Simulation summary

1. 4H-silicon carbide (P6$_3$mc, #186), iron at an interstitial site ($\mathrm{Fe_{i}}$), 4H polytype, charge 0, spin 1, about C3v symmetry, nucleus: C with 4 Si at 1.81 to 1.96 Å and 1 Fe at 2.05 Å, 2.05 Å from the atom with the most spin, mean of 3 alike: HSE06 isotropic ¹³C hyperfine coupling constant -1.48 MHz, dipolar ¹³C hyperfine coupling constant T (A∥ = a$_{iso}$ + 2T) 1.62 MHz, spin-up minus spin-down electron count in the atom's Voronoi cell 0.006 electrons, net p-electron spin within the atom's projector augmented-wave sphere 0.004 electrons
2. cubic diamond (carbon), nitrogen–hydrogen defect pair ($\mathrm{N_{C}}$–$\mathrm{H_{i}}$), charge +1, spin 1/2, about C3v symmetry, nucleus: C with 4 C at 1.48 to 1.55 Å, 1.48 Å from the atom with the most spin, mean of 3 alike: r²SCAN on HSE06 geometries (remark: in a test radical the isotropic part was over 25% off the all-electron value) isotropic ¹³C hyperfine coupling constant -17.8 MHz, dipolar ¹³C hyperfine coupling constant T (A∥ = a$_{iso}$ + 2T) 2.33 MHz
3. HfZrO4 (Pc), C on O's site, polar orthorhombic phase, Hf and Zr in alternate (001) planes, charge +3, spin 1/2, on the O site with 2 Hf and 2 Zr at a mean 2.19 Å, about C1 symmetry, nucleus: C with 2 O at 1.38 to 1.39 Å, 1 Hf at 2.26 Å and 2 Zr at 2.32 to 2.74 Å, part of the defect and with the most spin: r²SCAN on HSE06 geometries (remark: in a test radical the isotropic part was over 25% off the all-electron value) isotropic ¹³C hyperfine coupling constant 125 MHz, dipolar ¹³C hyperfine coupling constant T (A∥ = a$_{iso}$ + 2T) 65.7 MHz
4. α-alumina (R-3c, #167), carbon–nitrogen defect pair ($\mathrm{C_{Al}}$–$\mathrm{N_{O}}$), charge -1, spin 1/2, about C1 symmetry, nucleus: C with 1 N at 1.38 Å and 2 O at 1.44 Å, part of the defect and with the most spin: DD-PBE0 on HSE06 geometries (remark: this charge is never the stable one) isotropic ¹³C hyperfine coupling constant 313 MHz, dipolar ¹³C hyperfine coupling constant T (A∥ = a$_{iso}$ + 2T) 77.1 MHz, spin-up minus spin-down electron count in the atom's Voronoi cell 0.654 electrons
5. Si (silicon), gold–carbon defect pair ($\mathrm{Au_{Si}}$–$\mathrm{C_{Si}}$), charge 0, spin 1/2, about Cs symmetry, nucleus: C with 3 Si at 1.93 Å and 1 Au at 2.23 Å, part of the defect, 4.08 Å from the atom with the most spin: DD-PBE0 on HSE06 geometries isotropic ¹³C hyperfine coupling constant -3.52 MHz, dipolar ¹³C hyperfine coupling constant T (A∥ = a$_{iso}$ + 2T) 2.12 MHz, spin-up minus spin-down electron count in the atom's Voronoi cell 0.017 electrons
6. low quartz (silica), carbon–vacancy defect pair ($\mathrm{C_{Si}}$–$\mathrm{V_{Si}}$), charge -3, spin 1/2, about C1 symmetry, nucleus: C with 3 O at 1.20 to 1.35 Å, part of the defect, 6.07 Å from the atom with the most spin: r²SCAN on HSE06 geometries (remark: HSE06, which gave the structure, may spread the hole too far; in a test radical the isotropic part was over 25% off the all-electron value) isotropic ¹³C hyperfine coupling constant 0.00 MHz, dipolar ¹³C hyperfine coupling constant T (A∥ = a$_{iso}$ + 2T) 0.06 MHz